Calculated properties

compound	space group	case	theory	lattice constant a [Å]	lattice constant b [Å]	lattice constant c [Å]	mean distance from the doped site to its 6 nearest neighbours [Å]	change in volume per atom [%]
SnSSe	P21/m	Al substituting for Sn, 25% Al	r2SCAN+D3(BJ)	5.776	3.700	6.453	2.521	-7.050